| crystal | system | theory | remark | result |
|---|---|---|---|---|
| 180° domain wall on (100) in polar orthorhombic (Pca21) HfO2 | -1.5% a-axis and 0% b-axis strain transverse to the polar axis, tetragonal pattern maintained, polar layers half a cell out of registry | LDA on r2SCAN+rVV10 geometries | not checked against measurements | domain-wall energy 539.9 mJ/m²; areal energy barrier for the whole domain wall to move by one step, oxygen not leaving its cation tetrahedron 10.0 mJ/m² |
| 180° domain wall on (110) in polar orthorhombic (Pca21) Hf0.5Zr0.5O2 | with the tetragonal pattern kept and the polar layers shifted by half a cell, cations ordered in planes that alternate along c | PBEsol | not checked against measurements | domain-wall energy 371.4 mJ/m²; areal energy barrier for the whole domain wall to move by one step, oxygen not leaving its cation tetrahedron 28.1 mJ/m²; polarization change across the domain wall, O staying in its cation tetrahedron 108.8 μC/cm² |